{"compound": "Ca1 Cd1 O2", "space_group": "P4/mmm, #123", "method": "SCAN+rVV10", "volume per atom [Å³/atom]": 13}
{"compound": "Ga2 O6 Sr3", "space_group": "I4/mmm, #139", "method": "DFT-PBEsol", "elastic stiffness c13 [GPa]": 63.95, "elastic stiffness c33 [GPa]": 214.9, "elastic stiffness c44 [GPa]": 58.78, "Poisson's ratio from the Hill-averaged bulk and shear moduli": 0.297}